clean p(2×2)-reconstructed Ge(100) surface with asymmetric (buckled) dimers after uptake of 1.6 N atoms/nm², removal of one surface atom as Ge(g), A = 1.28 nm² per surface cell | rev-vdW-DF2//r²SCAN+rVV10 (remark: not checked against measurements; a rebuilt layer, which a real surface needn't reach; an upper bound) | removal energy (at the easiest site found, with any ligands taken from the surface) 4.32 eV